Simulation summary

compound, symmetry, case, method, remark, result
NbIr, -, "(101) film, approx. thickness 9 Å, V instead of the outermost Nb", r2SCAN meta-GGA, -, total magnetic moment per atom 0.39 μB/atom
ZnBF5, No. 15, -, HSE06 hybrid DFT, -, lattice parameter a 7.041 angstrom; lattice constant b 8.195 angstrom; cell length c 7.124 angstrom
Ti2InS, R-3m, "Hf substituting for Ti, 1 in 14", r2SCAN meta-GGA, -, density of states within about 0.4 eV of the Fermi energy 0.786 states/eV per atom
Fr6H2BrF3, Cm, -, HSE06 hybrid DFT, doubtful, direction-averaged hole mass mh (harmonic mean) 8.117 m0
Mg3RhAl3Si2, No. 189, -, PET-MAD-S 1.6 (machine-learned potential), -, incompressibility 84 GPa
VMo4GeSi2, C2/c, "Zn substituting for Ge, 1 in 4", HSE06 hybrid DFT, -, energy of substitution 0.13 eV
TaPt, No. 129, "neutral V_Ta, supercell size: 32 atoms, chemical potential limit: Pt-rich", SevenNet-0 (machine-learned potential), -, ΔEf 1.09 eV
B2PN, No. 38, -, r2SCAN+rVV10, -, "E_mix (ref. BN and BP, both Fmm2) 422.8 meV atom⁻¹"
MgZn2HgSeTe3, No. 6, -, DFT-LDA, -, calculated VBM–CBM gap 0.57 eV
Ti2Ta5, No. 139, -, DFT (PBEsol), -, density of states within about 0.2 eV of the Fermi energy 1.632 states/eV per atom; GH 52.58 GPa; isotropic Young's modulus in the Voigt–Reuss–Hill (VRH) scheme 143.1 GPa; stiffness matrix element C11 239.8 GPa; stiffness matrix element C12 138.0 GPa; stiffness matrix element C13 144.2 GPa
Li2LaAlO4, I-42m, "Zn substituting for Li, 1 in 8", r2SCAN+D3(BJ)-ATM, -, energy of substitution 4.28 eV
Li2ScMnSe4, P2/m, -, DFT (PBEsol), -, density of states within about 0.4 eV of the Fermi energy 0.236 states/eV per atom; degree of spin polarisation around EF 75.96 %; maximum local spin moment 3.751 μ_B